First-principles data

- orthorhombic Ba2Pt2SnSbGe4 (space group Amm2): LAK (remark: doubtful: it includes the strain energy of another functional's geometry) energy of mixing from BaPtSnGe2 and BaPtSbGe2 in the I4mm structure 1.967 meV/atom